First-principles data

formula & space group & method & remark & E_form [eV per atom] \\
\hline
YPt2Sn & Fm-3m & vdW-DF2 & - & -0.90 \\
Hg3BeSeTe3 & Pmm2 & r2SCAN+SOC & - & -0.28 \\
HgZn3S2Te2 & P3m1 & SG4 & - & -0.34 \\
Hf2ZrTi6CN2 & Cm & AM05 & - & -0.95 \\
Sc2YN3 & P21/m & r2SCAN+rVV10 & doubtful: it includes the strain energy of another functional's geometry & -2.18 \\
LaY2Cd3 & P-3m1 & DFT-r2SCAN & - & -0.39 \\
ScHfN & P-6m2 & DFT-r2SCAN & - & -1.36 \\
W2MoC3 & Cm & optB86b-vdW & doubtful: it includes the strain energy of another functional's geometry & -0.23 \\
InSbS & P21/m & DFT-PBEsol & - & -0.35 \\
BaSc2S2Se2 & Cccm & MACE-MPA-0 (machine-learned potential) & - & -1.79 \\
Cd2Zn2S3Se & Pmm2 & DFT-r2SCAN & - & -0.86 \\
BaCa2Mg & Fm-3m & DFT-r2SCAN & - & 0.01 \\
MoWGe2Si2 & C2/m & PBEsol+SOC & doubtful: it includes the strain energy of another functional's geometry & -0.29 \\
NiCu & Amm2 & r2SCAN+rVV10 & - & 0.07 \\
SrCaTi2N4 & P4mm & SevenNet-l3i5 (machine-learned potential) & - & -1.43 \\
ordered Bi2Se0.5Te2.5 & C2/m & DFT-r2SCAN & - & -0.21 \\
Ti2AgNiAl2 & P-6m2 & LAK & doubtful: it includes the strain energy of another functional's geometry & -0.20 \\
La3AlO & Pm-3m & DFT-r2SCAN & - & -1.46 \\
MgCd2WO6 & R3 & RPA@r2SCAN & doubtful: it includes the strain energy of another functional's geometry & -2.04 \\
CuAgB2Se4 & P-1 & r2SCAN+SOC & doubtful: it includes the strain energy of another functional's geometry & -0.13 \\
WRh2Cu & Pmmm & optB88-vdW & - & -0.13 \\
BaSrMgAs2 & Cm & MACE-MPA-0 (machine-learned potential) & - & -1.03 \\
WRu3Si2 & P4/mmm & DFT-PBEsol & - & -0.51 \\
Sc4AgAl3 & I4/mmm & DFT-HSE06 & - & -0.45 \\
ordered Zr0.5Ti0.5Al3 & P4/mmm & DFT-PBEsol & - & -0.43 \\
ScTiFe4 & F-43m & r2SCAN+rVV10 & doubtful & -0.22 \\
CaLaPtCu & P3m1 & DFT-PBEsol & - & -0.54 \\
CaMgZn2Al & I-4m2 & PET-OMat-S (machine-learned potential) & - & -0.22 \\
Mg2IrCu3 & R-3m & DFT-PBEsol & - & -0.19 \\
TaTiCN & Pmn21 & revTPSS & doubtful: it includes the strain energy of another functional's geometry & -1.09 \\
Al2TaNbS8 & Immm & DFT-PBEsol & - & -0.90 \\
Sr2ScAg3 & P4/mmm & DFT-r2SCAN & - & -0.21 \\